Calculated properties

reaction Ir(C2H4)(acac)* → Ir(acac)* + C2H4* on Ir(211), acac: acetylacetonate | r²SCAN+rVV10//rev-vdW-DF2 (remark: the same calculation in rev-vdW-DF2 missed its lab check; DFT didn't follow the whole path) | activation energy (E_a) relative to the adsorbed reactant state: 0.25 eV
reaction O2* → 2 O* on Sc/Si-terminated ScSi(010) (axes c < a < b) | RPBE//rev-vdW-DF2 (remark: the program warned about an electronic state; it probably has a faster way to split) | activation energy (E_a) relative to the adsorbed reactant state: 0.37 eV | apparent activation barrier, referenced to the gas-phase reactant: -3.06 eV
the reaction Al(CH2CHCH2)(C2H5)2* → Al(CH2CHCH2)(C2H5)* + C2H5* on Al/Co-terminated CoAl(110) | r²SCAN+rVV10//rev-vdW-DF2 (remark: the same calculation in rev-vdW-DF2 missed its lab check; a bond is so stretched that an adsorbate may be little more than its pieces; close to its periodic image, so may depend on the cell's size; the barrier may be far too high, as the path may not begin at the reactant's lowest pose; the path may not begin at the reactant's pose; the slab's lower magnetic state isn't used) | activation energy (E_a) relative to the adsorbed reactant state: 0.13 eV
cyclo[CH(SiH3)CHCHCHCH]* → cyclo[CH(SiH2)CHCHCHCH]* + H* on the Si-terminated (110) surface of Mo3Si | optB88-vdW//rev-vdW-DF2 (remark: the same calculation in rev-vdW-DF2 missed its lab check; the top lies below the separated reactants or products) | activation energy (E_a) relative to the adsorbed reactant state: 0.13 eV | apparent activation barrier, referenced to the gas-phase reactant: -1.72 eV
the reaction Mo(C6H6)(NH3)* → Mo(C6H6)(NH2)* + H* on Mo/N-terminated β-Mo2N(001) | rev-vdW-DF2 (remark: this method missed its lab check; close to its periodic image, so may depend on the cell's size) | activation energy (E_a) relative to the adsorbed reactant state: 0.91 eV
elementary step Ta(HCl)(NH)(ad) → Ta(NH)(ad) + HCl(ad) on ε-TaN(10-11) terminated by N atoms | rev-vdW-DF2 (remark: this method missed its lab check; a lower path, on which other bonds change too, may exist; a reactant or product has no intact minimum; further bonds break past the saddle) | activation energy (E_a) relative to the adsorbed reactant state: 0.59 eV
reaction MoO(acac)2* → MoO(acac)* + acac* on Mo(110), acac: acetylacetonate | rev-vdW-DF2 (remark: this method missed its lab check; the barrier may be far too high, as the path may not begin at the reactant's lowest pose) | activation energy (E_a) relative to the adsorbed reactant state: 0.50 eV
CH3CC* → CH2CC* + H* on Co/Si-terminated CoSi(100) | RPBE//rev-vdW-DF2 | activation energy (E_a) relative to the adsorbed reactant state: 1.29 eV
dissociation step *Rh(CH2CHCH2)(CO)2 → *Rh(CO)2 + *CH2CHCH2 on the (111) facet of Rh | RPBE//rev-vdW-DF2 (remark: DFT didn't follow the whole path) | activation energy (E_a) relative to the adsorbed reactant state: 0.93 eV | apparent activation barrier, referenced to the gas-phase reactant: -0.70 eV
dissociation of adsorbed Si2Cl6 into adsorbed SiCl2SiCl3 and Cl on O-covered, Si-terminated tetragonal MoSi2(112) (9.7 O nm⁻²), surface cell area 1.24 nm² | rev-vdW-DF2 (remark: this method missed its lab check on clean surfaces' barriers; the surface itself rearranges; the layer rearranges into a lower form than its reference; the layer has a lower arrangement that the search missed; counts from the reactant's rearranged layer; the search may have missed a lower arrangement of the layer; may include a further rebuilding of the surface; the barrier may be too low, as DFT didn't follow the whole path) | activation energy (E_a) relative to the adsorbed reactant state: 1.09 eV | E_a,rev (from separately adsorbed products): 2.26 eV
SiHF3(ads) → SiHF2(ads) + F(ads) on Si-terminated NbSi2(10-12) | rev-vdW-DF2 (remark: this method missed its lab check) | activation energy (E_a) relative to the adsorbed reactant state: 0.32 eV | apparent activation barrier, referenced to the gas-phase reactant: 0.08 eV
*NH2NH → *NHNH + *H over Ni(111) | RPBE//rev-vdW-DF2 | activation energy (E_a) relative to the adsorbed reactant state: 1.36 eV